Calculated properties

According to PBEsol on HSE06 geometries, interstitial N in wurtzite AlN (P63mc) (charge +1, spin 1, about Cs symmetry, nucleus: Al with 4 N at 1.87 to 1.90 Å, 4.46 Å from the atom with the most spin, mean of 2 alike) (remark: the isotropic part lacks core polarization) has an isotropic ²⁷Al hyperfine coupling a of 4.06 MHz and an axial ²⁷Al hyperfine coupling b (A∥ = a + 2b) of 0.62 MHz.

According to HSE, the v_Al defect in corundum (alumina) (charge +1, spin 1, about C1 symmetry, nucleus: Al with 6 O at 1.82 to 1.98 Å, 1.93 Å from the atom with the most spin) (remark: the state is in doubt; the isotropic part lacks core polarization) has an isotropic ²⁷Al hyperfine coupling a of -12.5 MHz and an axial ²⁷Al hyperfine coupling b (A∥ = a + 2b) of 0.65 MHz.